compound  case  theory  Sr-L bond length in the reactant (L = leaving ligand, bound through O) [Å]  Sr-L bond length in the reactant (L = leaving ligand, bound through N) [Å]  Wiberg-Mayer bond order to the leaving group (total)  atoms-in-molecules (AIM) charge on the leaving ligand in the reactant [e]  vertical bond dissociation energy, electronic energy only [kJ mol⁻¹]
gas-phase reaction Sr(dmap)2 → Sr(dmap) + dmap  dmap: 1-dimethylamino-2-propoxo  PBE0-D3(BJ)  2.236  2.688  0.37  -0.80  452